Calculated properties

| Formula | Space group | Functional | Atomic volume [Å3/atom] |
|---|---|---|---|
| orthorhombic Fe7N2 | C222_1, No. 20 | DFT (r2SCAN) | 10.7 |